Simulation summary

[DFT (r2SCAN)] Dy2S3 (Pnma), (100) surface: surface formation energy = 0.5 J/m2
[DFT (r2SCAN)] Ir19Al17Si25 (Imm2): net spin moment = 0.0 μB/atom
[hybrid DFT (HSE06)] cooperite (PtS): computed direct band gap = 1.78 eV, computed band gap with SOC = 1.46 eV; vs measured: optical gap = 0.8 eV (300 K, direct), optical gap = 0.8 eV (298 K)
[DFT (r2SCAN)] Hf9C6Sb2 (No. 12): bulk modulus B = 156 GPa
[band alignment (HSE06, as a correction to r²SCAN+rVV10)] (10-10) NaTlF4 surface (No. 186), against: Si: electron barrier height Φe from silicon calculated with the HSE06 hybrid functional = -1.64 eV, hole barrier height from Si (HSE06) = 4.95 eV, HSE06 carrier barrier min(ΔEc, ΔEv) from Si = -1.64 eV
[DFT (r2SCAN)] PbSc4Hf2O12 (No. 1): E_f = -3.4 eV atom⁻¹
[G₀W₀@r²SCAN] Be(HCO3)2 (No. 15): computed Eg (G0W0) = 10.12 eV
[DFT (r2SCAN)] Mn2FeN3 (No. 194): net spin moment = 0.0 μB/atom
[DFT (r2SCAN)] CaHf2N3 (No. 71): volumetric mass density = 9.88 g/cm^3, E_coh = 6.67 eV atom⁻¹, DOS at EF = 0.193 per eV per atom
[r²SCAN+rVV10] Sc2SnTe (I41/amd), interstitial H: H binding energy (one added atom) = -0.38 eV, relaxation volume of one H interstitial = 1.8 Å³, change in total magnetic moment of the cell on adding one H atom = 0.00 μ_B
[r²SCAN+rVV10] Gd3NSe3 (No. 62): E_f = -2.1 eV atom⁻¹
[DFT (r2SCAN)] Zn2PN3 (Cmc21): E_f = -0.5 eV atom⁻¹
[DFT (r2SCAN)] (001) Zr4BN2 surface (No. 63): surface formation energy = 2.1 J/m2
[DFT (r2SCAN)] Zn3TeSe2 (No. 156): shear elastic modulus = 27 GPa, elastic modulus = 71 GPa
[r²SCAN+rVV10] geversite (PtSb2): volumetric mass density = 10.72 g/cm^3, formation energy ΔEcp relative to the most competing phases = -199 meV/atom, E_coh = 4.43 eV atom⁻¹; vs measured: density = 10.964 g/cm³ (300 K)
[DFT (r2SCAN)] Pd11Ag24Po (No. 8): E_f = -0.1 eV atom⁻¹